First-principles data

Formula, Space group, Case, Method, Remark, Result
α-aluminium oxide, -, "yttrium–vacancy complex (Y_Al–V_Al), charge -3", DFT-r2SCAN, -, Bader atomic charge at a single O site (distance to defect centre: 2.7 Å) -1.67 e; Bader atomic charge at a single O site (distance to defect centre: 3.0 Å) -1.54 e; Bader atomic charge at a single O site (distance to defect centre: 3.1 Å) -1.65 e; Bader atomic charge at a single O site (distance to defect centre: 3.5 Å) -1.64 e; Bader atomic charge at a single Al site (distance to defect centre: 3.9 Å) 2.51 e; Bader atomic charge at a single O site (distance to defect centre: 4.0 Å) -1.62 e
monoclinic HfO2, P21/c, "Al on Hf's site next to interstitial Cu, charge -2, atom: O with 1 Al at 1.87 Å, 1 Cu at 2.01 Å and 2 Hf at 2.13 to 2.16 Å, 1.9 Å from the defect", DFT-r2SCAN, -, QTAIM atomic charge of O in the ground state -1.39 e; O Bader charge variation ΔQ with respect to the perfect lattice -0.09 e
"hydroxylated wurtzite ZnO(10-10) bearing terminal OH, bridging OH and H2O at 3.0, 3.0 and 3.0 per nm² respectively", -, "surface O atom (bonded to 2 H; accepting an H bond from O, donating an H bond to O, donating an H bond to S; 0.7 Å above the adsorbate-free surface's top heavy atom) beside reacted EtSH (split into C2H5S (on Zn) and H2O (with OH from the slab, with no bond to the surface)), coverage 0.75 per nm²", r2SCAN on r2SCAN+rVV10 geometries, other products may be lower, "atoms-in-molecules (AIM) charge on O in the ground state -1.31 e; Bader charge on core-ionised O, counting the hole's positive charge -0.81 e"
amorphous SiO2 surface with OH at an areal density of 4.1 nm⁻², -, "surface O atom (bonded to Si, and to Sb of the adsorbate; accepting an H bond from O; 0.7 Å below the adsorbate-free surface's top heavy atom; one of 2 alike) beside the adsorbed product of the step O-H* + O-Sb(NMe2)2* → (O)2Sb(NMe2)* + HNMe2 (earlier: Sb(NMe2)3 binds at O-H and loses NMe2 as HNMe2), coverage 0.69 per nm²", r2SCAN on r2SCAN+rVV10 geometries, "one small patch, and a learned potential made the glass; the surface is metastable, as it has a lower form; the product may have lower forms; less sure, as electrons probably drifted into a level that the hole pulls down", "Bader charge on core-ionised O, counting the hole's positive charge -0.86 e"
monoclinic zirconium oxide, P2_1/c, "tantalum–yttrium complex (Ta_Zr–Y_Zr), charge 0, atom: O with 1 Ta at 1.91 Å, 1 Zr at 2.19 Å and 1 Y at 2.23 Å, 1.9 Å from the defect", DFT-r2SCAN, -, QTAIM atomic charge of O in the ground state -1.25 e; O Bader charge variation ΔQ with respect to the perfect lattice 0.05 e
hexagonal lanthanum(III) oxide, -, "germanium–vacancy complex (Ge_La–V_O), charge +3, on the O site with 6 La at 2.73 Å and the O site with 4 La at 2.37 to 2.45 Å", DFT-r2SCAN, -, Bader atomic charge at a single O site (distance to defect centre: 1.5 Å) -1.39 e; Bader atomic charge at a single La site (distance to defect centre: 2.0 Å) 2.11 e; Bader atomic charge at a single O site (distance to defect centre: 2.3 Å) -1.35 e; Bader atomic charge at a single La site (distance to defect centre: 2.4 Å) 2.11 e; Bader atomic charge at a single La site (distance to defect centre: 2.9 Å) 2.07 e; Bader atomic charge at a single O site (distance to defect centre: 3.1 Å) -1.35 e
cubic Sc2O3, Ia-3, "Zr on Sc's site next to a vacancy of O, charge +1, on the Sc site with 6 O at 2.08 to 2.16 Å", DFT-r2SCAN, -, Bader atomic charge at a single O site (distance to defect centre: 4.1 Å) -1.38 e; Bader atomic charge at a single O site (distance to defect centre: 4.2 Å) -1.39 e
bare GaN(10-10), -, "O atom (bonded to C; one of 5 alike) of intact adsorbed Mo(CO)6, coverage 1.01 per nm²", r2SCAN on r2SCAN+rVV10 geometries, -, "atoms-in-molecules (AIM) charge on O in the ground state -1.20 e; Bader charge on core-ionised O, counting the hole's positive charge -0.74 e; ΔN_Bader of the adsorbate (core-hole state minus ground state, overestimates charge transfer) 0.27; spread of the O 1s initial-state shifts across like atoms (highest minus lowest) 0.55 eV"
hafnium zirconate, Pc, "tantalum–vacancy complex (Ta_Hf–V_O), polar orthorhombic phase, Hf and Zr in alternate (001) planes, charge +1, on the O site with 2 Hf at 2.13 to 2.25 Å and 2 Zr at 2.13 to 2.26 Å, atom: O with 1 Ta at 1.93 Å, 1 Hf at 2.20 Å and 1 Zr at 2.24 Å, 1.9 Å from the defect", DFT-r2SCAN, -, QTAIM atomic charge of O in the ground state -1.27 e; O Bader charge variation ΔQ with respect to the perfect lattice 0.05 e
bare (111) surface of cubic bixbyite In2O3, -, "O atom (bonded to H and C, and to In of the surface; donating an H bond to O) of intact adsorbed EtOH, coverage 0.56 per nm²", r2SCAN on r2SCAN+rVV10 geometries, -, "atoms-in-molecules (AIM) charge on O in the ground state -1.25 e; Bader charge on core-ionised O, counting the hole's positive charge -0.79 e; ΔN_Bader of the adsorbate (core-hole state minus ground state, overestimates charge transfer) 0.21"
bare (111) surface of cubic bixbyite Y2O3, -, "O atom (bonded to H and C, and to Y of the surface) of intact adsorbed HCOOH, coverage 0.52 per nm²", r2SCAN on r2SCAN+rVV10 geometries, "at best metastable, as a reacted form is lower", "atoms-in-molecules (AIM) charge on O in the ground state -1.19 e; Bader charge on core-ionised O, counting the hole's positive charge -0.74 e; ΔN_Bader of the adsorbate (core-hole state minus ground state, overestimates charge transfer) 0.23"
adsorbate-free Ti(0001), -, "O atom (in CO; bonded to C, and to 3 Ti of the surface) of the adsorbed product of the step CoCp(CO)2 → Co(C5H5)(CO)* + CO*, coverage 0.84 per nm²", r2SCAN on r2SCAN+rVV10 geometries, the product may have lower forms, "atoms-in-molecules (AIM) charge on O in the ground state -1.27 e; Bader charge on core-ionised O, counting the hole's positive charge -0.80 e; ΔN_Bader of the adsorbate (core-hole state minus ground state, overestimates charge transfer) 0.68"
adsorbate-free Rh(111), -, "O atom (in CO; bonded to C; O-C 1.15 Å) of reacted Cr(CO)6 (split into C4CrO4 (on Rh) and 2 × CO (on Rh)), coverage 1.01 per nm²", r2SCAN on r2SCAN+rVV10 geometries, other products may be lower, "atoms-in-molecules (AIM) charge on O in the ground state -1.12 e; Bader charge on core-ionised O, counting the hole's positive charge -0.70 e; ΔN_Bader of the adsorbate (core-hole state minus ground state, overestimates charge transfer) 1.00"
bare Ta(110), -, "O atom (bonded to C, and to 3 Ta of the surface) of intact adsorbed acetic acid, coverage 0.81 per nm²", r2SCAN on r2SCAN+rVV10 geometries, "at best metastable, as a reacted form is lower", "atoms-in-molecules (AIM) charge on O in the ground state -1.24 e; Bader charge on core-ionised O, counting the hole's positive charge -0.79 e; ΔN_Bader of the adsorbate (core-hole state minus ground state, overestimates charge transfer) 0.55"
"Si(100)-(2×1), with one OH and one H on each dimer, and every OH on the same side of the row", -, "O atom (in C3HCoNO4; bonded to N, and to Si of the surface) of reacted Co(CO)3(NO) (turned into C3HCoNO4 (with H from the slab, on Si)), coverage 0.85 per nm²", r2SCAN on r2SCAN+rVV10 geometries, "the surface is metastable, as it has a lower form; other products may be lower; less sure, as electrons probably drifted into a level that the hole pulls down", "Bader charge on core-ionised O, counting the hole's positive charge -0.59 e; ΔN_Bader of the adsorbate (core-hole state minus ground state, overestimates charge transfer) 0.29"
amorphous Ta2O5 surface with OH at an areal density of 4.7 nm⁻², -, "surface O atom (bonded to 2 H and Ta; donating an H bond to Br; 2.0 Å below the adsorbate-free surface's top heavy atom) beside reacted HBr (split into Br (on Ta) and H (on O)), coverage 0.79 per nm²", r2SCAN on r2SCAN+rVV10 geometries, "one small patch, and a learned potential made the glass; the surface is metastable, as it has a lower form; other products may be lower", "atoms-in-molecules (AIM) charge on O in the ground state -1.29 e; Bader charge on core-ionised O, counting the hole's positive charge -1.05 e"